Computed values

* ordered Mg₁.₅Zn₀.₅GaPN₄ (space group P1): PET-OMat-S (machine-learned potential) cell volume per atom 11 Å³/atom
* BN (space group P-6m2), +3% uniaxial strain along [1-100]: r2SCAN+rVV10 ΔE vs. the undeformed cell 20.73 meV per atom, σ (uniaxial, tension positive) 25.30 GPa
* In4GaAs3Sb2 (space group Imm2), +2.25% biaxial strain in the (010) plane: PBEsol mean density of states in a window of roughly ±0.2 eV centred on EF 0.545 states/eV per atom, ΔE vs. the undeformed cell 9.667 meV per atom, avg. in-plane stress (+ = tension) 2.741 GPa
* Sr2Ca2AsBiO (space group I4mm), +3% biaxial strain in the (110) plane: HLE17 (remark: doubtful) directionally averaged hole effective mass (harmonic mean) 0.363 m₀